r2SCAN+U+rVV10 predicts that α-manganese sulfide has a net magnetic moment of 0.00 μB/atom.
r2SCAN+rVV10 gives TaNbSe (tantalum niobium selenide) in P4/nmm, no. 129 a shear modulus of 53 GPa and a Young's modulus of 132 GPa.
r2SCAN gives the (310) surface of Ta4W in I4/m a work function of 4.85 eV.
r2SCAN+U predicts that Li$_4$Mn$_3$Ti$_2$O$_{10}$ (lithium manganese titanium oxide) in P-1, no. 2 has a shear modulus of 62 GPa and a Young's modulus of 154 GPa.
r2SCAN+U predicts that TiW12Mo11O48 in Cmmm (remark: the magnetic order is undecided) has a net magnetic moment of 0.61 μB/atom.
r2SCAN+rVV10 gives the Cs-Pt-Cd compound Cs$_2$Pt$_2$Cd in R-3m, no. 166 a net magnetic moment of 0.00 μB/atom.
RPBE predicts that the (10-10) surface of V$_2$CP MAX phase has an adsorption energy of N by RPBE of 0.18 eV.
revTPSS predicts that interstitial O in antiperovskite Sc3InN in Pm-3m has a binding energy of one added O atom of 3.69 eV, a volume that one added O atom takes up of 5.4 Å³ and a change of the cell's net moment with one O atom added of 0.00 μB.
r2SCAN predicts that Pb$_2$TeO$_5$ in C2/c, no. 15 has a depth of the self-trapped electron's level of 1.58 eV, an electron self-trapping energy of 0.43 eV and a self-trapping energy of an electron on a metal or metalloid of 0.43 eV.
r2SCAN gives the (100) surface of SrIr4Ge6 in I-42m (slab: large) an adsorption energy of H by r2SCAN of -0.72 eV, an adsorption energy of CO by r2SCAN of -2.25 eV and an adsorption energy of H less that of CO by r2SCAN of 1.53 eV.
r2SCAN predicts that La$_3$Mg$_4$Si$_4$ (lanthanum magnesium silicide) in Immm, no. 71 has a bulk modulus of 65 GPa.
HSE06 predicts that spinel zinc rhodium oxide has a theoretical least direct gap of 2.92 eV, a density of 7.26 g/cm³ and an energy above competing phases of -84 meV/atom. Experimentally, it has a band gap of 2.1 eV (normal spinel, approximate; ligand-field gap).
the study of a defect (r2SCAN+rVV10, along one configuration coordinate) gives the point defect Tl$_{Zn}$ in Zn$_3$TeSe$_2$ in Cc, no. 9 a width of the defect's emission band at half its height, at 300 K of 0.34 eV and a defect's Huang-Rhys factor of 21.5.
HSEsol predicts that T2-MgAl$_2$C$_2$ has a theoretical band gap of 2.47 eV.
r2SCAN+U predicts that Mn$_2$VSbO$_6$ in P1, no. 1 has a volume of 11.5 Å³/atom.
an optimally tuned hybrid (PBE-based) predicts that Mg2B2O5 in P-1 has a theoretical excess of the least direct gap over the band gap, by the optimally tuned hybrid of 0.09 eV, a tuned share of exact exchange at short range of 37.8 % and a spread of the Wannier function that it's tuned on of 0.88 Å².
r2SCAN gives the La-Ru-Tl compound La$_3$RuTl in Pnma, no. 62 a formation energy of -0.41 eV/atom.
r2SCAN gives NbGaGe (niobium gallium germanide) in Cmcm, no. 63 a shear modulus of 96 GPa and a Young's modulus of 236 GPa.
r2SCAN gives Mn5Si3-type Zr5Si3 in P63/mcm a shear modulus of 89 GPa and a Young's modulus of 218 GPa. Measurements on it find a Young's modulus of 220 GPa.
r2SCAN gives PbBi$_8$Si$_7$O$_{28}$ in Cm, no. 8 a density of 6.69 g/cm³, an energy above competing phases of 86 meV/atom and a cohesive energy of 5.10 eV/atom.
r2SCAN+rVV10 gives the Ti-Pt-Cu compound TiPt$_2$Cu in I4/mmm, no. 139 a volume of 14.1 Å³/atom.
r2SCAN gives the Y-Ag compound Y$_2$Ag in I4/mmm, no. 139 a theoretical band gap of 0.00 eV.
r2SCAN+rVV10 predicts that the (01-12) surface of CuPaF$_6$ (copper protactinium fluoride) in R-3, no. 148 (remark: may be polar) has a surface energy of 0.74 J/m2.
r2SCAN predicts that the (113) surface of Nb-Cu compound Nb$_5$Cu in Cmmm, no. 65 has a work function of 4.46 eV.
r2SCAN+U predicts that rosiaite-type manganese antimonate has a density of 5.96 g/cm³ and an energy above competing phases of 27 meV/atom.
r2SCAN gives Sr$_2$Y$_2$O$_5$ (strontium yttrium oxide) in Cmcm, no. 63 a mean surface energy of the equilibrium shape of 1.02 J/m², a share of the equilibrium shape on its main form of face of 45 %, a flatness of the equilibrium shape of 1.06, an elongation of the equilibrium shape of 1.098, a sphericity of the equilibrium shape of 0.90 and a formation energy of a 5 nm particle of -3.308 eV per atom.
r2SCAN predicts that the Fe-Pd compound Fe$_3$Pd$_4$ in I4/mmm, no. 139 has a net magnetic moment of 1.54 μB/atom.
rev-vdW-DF2 gives nickel perchlorate in R-3, no. 148 a formation energy of -0.03 eV/atom.
r2SCAN+U gives Ca3Ni4Mn(SO4)8 in C2/m a formation energy of -1.91 eV/atom.
HSE06 predicts that SrCu$_2$S$_2$ (strontium copper sulfide) in I4$_1$/amd, no. 141 has a theoretical least direct gap of 3.07 eV.
r2SCAN gives Pt3O4 in Pm-3n a shear modulus of 62 GPa and a Young's modulus of 172 GPa.
HSE06 with spin-orbit coupling where it matters, at 300 K gives ordered Hg$_{0.2}$Cd$_{0.8}$S in R3m, no. 160 a density-of-states mass of the holes in HSE06 of 2.10 mₑ.